{"formula": "K2Li2PtO4", "sg": "C2/m", "xc": "mBJ", "remark": "doubtful", "hole mass (harmonic mean over directions) [m_e]": 3.464}
{"formula": "Ga2PbBr6", "sg": "R3", "xc": "r2SCAN+D3(BJ)", "hole mass (harmonic mean over directions) [m_e]": 1.089}
{"formula": "NaRhSSe", "sg": "R3m", "xc": "N12", "hole mass (harmonic mean over directions) [m_e]": 1.622}
{"formula": "Ba2Sc2O5", "sg": "C2/m", "xc": "r²SCAN", "hole mass (harmonic mean over directions) [m_e]": 2.347, "shear modulus (Hill average) [GPa]": 45.21, "Young's modulus (Hill average) [GPa]": 115.6, "Poisson's ratio (Hill average)": 0.279, "longitudinal speed of sound in a polycrystal [km/s]": 5.450}